First-principles data

1. LaF3(0001), ligand transfer F* + HCl → Cl* + HF, which hands Cl to a top La atom (originally bonded to 9 F), 1.33 nm² cell: RPBE//r2SCAN+rVV10 (remark: r2SCAN+rVV10 missed its lab check on barriers) activation energy E$_a$, referenced to the adsorbed state 0.26 eV, E$_{TS}$ − E$_{separated}$ reactants 0.19 eV, reverse activation barrier relative to the adsorbed products 0.35 eV, maximum energy climb along the path through desorption, from any state to a later one 0.26 eV
2. a-Si$_3$N$_4$ slab terminated by NH$_2$ (4.3 nm⁻²) and NH (4.3 nm⁻²), reaction N-H* + Ta(NtBu)(NMe2)3 → N-Ta(NHtBu)(NMe2)3* (Ta(NtBu)(NMe2)3 = (tert-butylimido)tris(dimethylamido)tantalum), surface cell area 1.16 nm²: ωB97M-V//r2SCAN+rVV10 (remark: r2SCAN+rVV10 missed its lab check on barriers; crowded by its periodic images; its edge-sharing tetrahedra may be unusually reactive; one patch of a glass that a learned potential made; the slab has a lower form) activation energy E$_a$ referenced to the adsorbed state 0.83 eV